Task: estimate the PBEsol result for the (10-11) surface of Ba2N (R-3m) (6.7 Å film).
Answer: work function 2.2 eV

Task: estimate the PET-OMat-S (machine-learned potential) result for ordered ScHf<sub>0.75</sub>Zr<sub>0.25</sub>IrCo (P-43m, No. 215).
Answer: energy of formation -0.7 eV per atom

Task: estimate the PET-OMat-S (machine-learned potential) result for Y3PS2 (P-3m1).
Answer: lowest optical phonon at the zone centre (negative if imaginary) 107.0 cm⁻¹

Q: What does SevenNet-l3i5 (machine-learned potential) give for neutral Sc<sub>Ga</sub> (next to 8 Ga and 4 Hf) in Sc-Hf-Ga compound ScHfGa<sub>6</sub> (P4/mmm, No. 123) (32-atom cell, chemical potentials of the pure elements)?
A: The defect formation energy is -0.3 eV.

Q: What does LDA give for a nanosheet of vanadium molybdenum sulfide V<sub>2</sub>MoS<sub>6</sub> (C2/m, No. 12) (2L)?
A: The calculated band gap is 0.0 eV.

Task: estimate the HSEsol result for the (010) surface plane of La<sub>6</sub>NO<sub>5</sub> (C2/m, No. 12) (film 5.4 angstroms in thickness).
Answer: calculated band gap 0.0 eV

Q: What does r2SCAN give for the (101) surface plane of praseodymium bismuth oxide Pr<sub>2</sub>BiO<sub>2</sub> (I4/mmm, No. 139) (film 3.8 angstroms in thickness) (remark: doubtful)?
A: The spin polarisation near the Fermi level is 22.55 %.

Q: What does r2SCAN give for Mn-site vanadium in Ti-Mo-Mn compound TiMo<sub>2</sub>Mn (F-43m, No. 216) (1 in every 8 substituted)?
A: The density of states within about 0.4 eV of the Fermi level is 0.733 states/eV per atom.

Q: What does WC give for the (110) surface plane of strontium scandium copper telluride SrScCuTe<sub>3</sub> (Cmcm, No. 63) (film 8.0 angstroms in thickness)?
A: The electron affinity is 3.4 eV.

Q: What does r2SCAN-L give for the (001) surface plane of Ta-In compound Ta<sub>4</sub>In (I4/m, No. 87) (film 6.9 angstroms in thickness)?
A: The density of states within about 0.2 eV of the Fermi level is 0.855 states/eV per atom.

Task: estimate the PBEsol+D3 result for P<sub>S</sub> in lithium lutetium sulfide LiLuS<sub>2</sub> (R-3m, No. 166) (1 in every 14 substituted).
Answer: calculated widest gap near the Fermi level 1.229 eV and calculated gap between filled and empty levels 0.000 eV

Task: estimate the HSE06 result for a (110) surface slab of Ca-Pd-In compound Ca<sub>2</sub>Pd<sub>2</sub>In<sub>3</sub> (thickness: approx. 8 Å, indexing: ordered cell, substitution: Ba for outermost Ca).
Answer: calculated band gap 0.0 eV

Q: What does PBEsol give for the (111) surface plane of Rb<sub>2</sub>PoBr<sub>6</sub> (Fm-3m, No. 225) (film 12.5 angstroms in thickness)?
A: The electron affinity is 4.0 eV.

Task: estimate the PBEsol result for Ir substituting for Rh in RhAl3 (P42/mnm) (1 in 8).
Answer: density of states within about 0.4 eV of the Fermi level 0.231 states/eV per atom

Task: estimate the BEEF-vdW result for the (100) surface plane of Hf-Au compound HfAu<sub>5</sub> (C2/m, No. 12) (film 17.6 angstroms in thickness).
Answer: work function 5.1 eV

Q: What does SevenNet-0 (machine-learned potential) give for the Ca-Pd-Cu compound Ca<sub>2</sub>Pd<sub>2</sub>Cu (Fdd2, No. 43)?
A: The volume is 21 Å³ per atom.